Simulation summary

DFT-PBEsol run on Hf4ZrN4 (I4/m), point defect V_N^×, 36-atom cell finished: density of states within about 0.4 eV of the Fermi level = 0.383 states/eV per atom
vdW-DF-cx run on TaNb2W8 (C2/m), (001) facet, 20.6 Å film finished: density of states within about 0.2 eV of the Fermi level = 0.625 states/eV per atom
WC run on Rh4BiP3S4 (R3) finished: onset of strong absorption (10 per μm) = 1.427 eV, reflectance at 589 nm = 54.37 %, refractive index at 589 nm = 5.428, extinction coefficient at 589 nm = 2.502, refractive index at 193 nm = 1.628, extinction coefficient at 193 nm = 1.941
rVV10 run on InSb2Se3 (P-3m1), point defect Pb_Sb (3-fold site), 1 in 12 finished: calculated gap between filled and empty levels = 0.000 eV